Computed values

| formula | symmetry | case | method | remark | result |
|---|---|---|---|---|---|
| rutile SnO2 | P42/mnm | Sb on Sn's site next to Zn on Sn's site, charge -1, atom: Sb with 6 O at 1.94 to 2.04 Å, part of the defect | r2SCAN ΔSCF | such values missed their lab check, which had only other elements | core-level Sb 3d binding-energy shift (relative to Sb on Sn's site at charge +1) -0.98 eV; initial-state part of the Sb 3d shift (relative to Sb on Sn's site at charge +1) -0.99 eV; final-state (screening) part of the Sb 3d shift (relative to Sb on Sn's site at charge +1) 0.01 eV |
| Si | - | Zn_{Si}–Sb_{Si} complex, charge -1, atom: Sb with 3 Si at 2.54 to 2.55 Å and 1 Zn at 2.57 Å, part of the defect | PBEsol ΔSCF on r2SCAN geometries | such values missed their lab check, which had only other elements; one k-point can split like atoms by about 0.3 eV | core-level Sb 3d binding-energy shift (relative to Sb on Si's site at charge +1) -1.07 eV |